Q: What does r²SCAN+SOC give for Ga2AlAsBi2 (P3m1, #156) (using the Ga2AlAsSb2 cell parameters)?
A: The density of states within about 0.2 eV of the Fermi energy is 0.048 states/eV per atom.

Q: What does SevenNet-l3i5 (machine-learned potential) give for Al2CoLaMg (P4/mmm, #123)?
A: The V/N is 19.7 Å³ per atom.

Task: estimate the DD-r²SCANH result for Li3Cs3Sb2 (R-3m, #166).
Answer: computed Eg (direct) 2.631 eV

Q: What does DFT-LDA give for TiCoPtCu (F-43m)?
A: The density of states within about 0.2 eV of the Fermi energy is 0.448 states/eV per atom and the ⟨vF⟩ is 3.261 10⁵ m/s.

Q: What does DFT (PBEsol) give for SnTi2O (Cmmm)?
A: The E_form is -1.29 eV atom⁻¹.

Task: estimate the evGW0@r²SCAN result for LiScBaSSe2 (Cmcm, #63) (under biaxial strain of -1% in the (100) plane).
Answer: computed VBM–CBM gap 2.77 eV

Q: What does MACE-MPA-0 (machine-learned potential) give for AlInPAs (P3m1, #156)?
A: The V/N is 24.9 Å³ per atom.

Task: estimate the MACE-MPA-0 (machine-learned potential) result for Sr2AlIn3 (Cm).
Answer: bulk elastic modulus 35 GPa